OFR2 predicts that Ag_Au in Ga₇AuLa₂ in P-4m2, #115 (1-in-4 replacement) (remark: doubtful: it includes the strain energy of another functional's geometry) has a substitution energy of 0.62 eV.
r2SCAN+SOC gives Zr substituting for Ca in CaYS2 in P63/mmc (1 in 8) (remark: doubtful: it includes the strain energy of another functional's geometry) a substitution energy of 1.90 eV.
SevenNet-l3i5 (machine-learned potential) predicts that Hg_Cd in ordered Mg₀.₇₅Cd₀.₂₅O in Cmmm, #65 (1-in-4 replacement) has a substitution energy of 2.29 eV.
PET-OMAD-S (machine-learned potential) gives Hg_Au in InAu₂Ca in Fm-3m, #225 (1-in-16 replacement) a substitution energy of 0.24 eV.
hybrid DFT (HSE06) gives Re_Ni in awaruite (FeNi₃) (1-in-24 replacement) (remark: doubtful: it includes the strain energy of another functional's geometry) a substitution energy of 1.90 eV.
DFT (r2SCAN) gives As substituting for P in Ca2Cu4Si3P in P4mm (1 in 4) a substitution energy of 0.26 eV.
hybrid DFT (HSE06) predicts that Ta_Mo in AlMoV₂ in P4₂/mmc, #131 (1-in-8 replacement) (remark: doubtful: the cell isn't fully relaxed) has a substitution energy of 0.33 eV.
DFT (r2SCAN) predicts that Br substituting for Cl in CsClF2 in C2/m (1 in 8) has a substitution energy of -0.42 eV.
DFT (r2SCAN) gives Cl_Se (next to 3 Cd and 1 Hg) in Hg₃Cd₄S₅Se₂ in Cm, #8 (1-in-6 replacement) a substitution energy of -0.18 eV.
DFT (r2SCAN) gives Te_S (site 5 of 5) in ZnCd₂Mg₂S₅ in Imm2, #44 (1-in-15 replacement) a substitution energy of 1.22 eV.
HSE06+D3(BJ) gives B substituting for C in ZnC in P-3m1 (1 in 18) a substitution energy of 0.06 eV.
DFT (PBEsol) predicts that W_Hf in ordered Hf₀.₂Ti₀.₈C in R-3m, #166 (1-in-4 replacement) has a substitution energy of 0.99 eV.
optB88-vdW predicts that B_C in monoclinic AgCNS (1-in-8 replacement) (remark: doubtful: it includes the strain energy of another functional's geometry) has a substitution energy of 0.38 eV.
r2SCAN+rVV10 gives Sn_In (6-fold site) in indium monoselenide in Pmmn, #59 (1-in-12 replacement) a substitution energy of 0.34 eV.
DFT (PBEsol) predicts that Pb_In (site 1 of 2) in Al₅In₂As₇ in R3m, #160 (1-in-6 replacement) (remark: doubtful: it relaxed to a cell whose proportions differ from the given one's by over 8%) has a substitution energy of 1.43 eV.
DFT (LDA) predicts that In_Ag in Al₂Cu₈AgPt in P1, #1 (1-in-4 replacement) (remark: doubtful: it includes the strain energy of another functional's geometry) has a substitution energy of 0.12 eV.